La5Ge2Sb2 (space group Cmce, #64) / r2SCAN+rVV10 / bulk modulus 43 GPa